Computed values

r2SCAN predicts that amorphous SiO2/largely crystalline HfO2 with an oxide layer whose cations are 50% Al and 50% Ga (remark: a learned potential made the glass) has a threshold shift of 0.173 V, an added thickness of 2.043 Å and an energy per cation from its crystalline oxide of 0.372 eV.
r²SCAN with hybrid band edges predicts that an amorphous La0.7Sc0.3O1.29N0.14 gate dielectric on GaN (remark: a learned potential made the glass; this method failed a lab check: barrier for electrons) has an electron barrier of 1.406 eV.
r²SCAN+rVV10 predicts that the interface between W(110) and TeO2(100) (remark: the interface didn't stay intact) has a spacing of 1.11 Å.
r²SCAN with HSE06 band edges gives the YSi/AlP(001) interface (remark: this method failed a lab check: a barrier's change between two contacts on one III–V crystal; this method failed a lab check: a barrier's change between two nitrides or other such compounds on Si or Ge) an electron barrier of 0.29 eV and a hole barrier of 1.97 eV.
r²SCAN+rVV10 with HSE06 band edges gives orthorhombic AlInN2(110) [wurtzite (10-10)] covered by orthorhombic Cu3Ge(100) (remark: this method failed a lab check: a barrier's change between two metals on one substrate) an electron barrier of 0.63 eV and a hole barrier of 1.89 eV.
r²SCAN with HSE06 band edges predicts that the NbS/GaAs(001) interface (remark: this method failed its lab check) has an electron barrier of 0.60 eV and a hole barrier of 0.62 eV.
r2SCAN predicts that the Cd/InAlAs2(110) interface has an interface energy of 0.46 J/m².
r²SCAN+rVV10 with HSE06 band edges predicts that orthorhombic Si2N2O(100) covered by monoclinic TaTe2(20-1) (remark: this method failed a lab check: a barrier's change between two metals on one substrate) has an electron barrier of 3.20 eV and a hole barrier of 3.46 eV.
r2SCAN gives AlBe/amorphous SiO2 (remark: a learned potential made the glass) an effective work function of 3.857 eV, a work function of the parted electrode of 4.143 eV and a unrelaxed work of separation of 1.153 J/m².
r²SCAN+rVV10 gives the interface between Al(111) and Li2O(111) (remark: this method failed its lab check) a work of separation of 0.40 J/m², a work of adhesion (at most twice the metal's surface energy) of 0.40 J/m² and a contact angle of 128 degrees.
r²SCAN+rVV10 gives tetragonal TiAl(110)/cubic VH2(110) a work of separation of 3.03 J/m², a shortest distance across of 1.99 Å and a contact potential of 0.23 eV.
r²SCAN+rVV10 with HSE06 band edges predicts that cubic CdTe(110) covered by cubic LaSn3(110) (remark: this method failed a lab check: a barrier's change between two metals on one substrate) has an electron barrier of 0.04 eV and a hole barrier of 1.25 eV.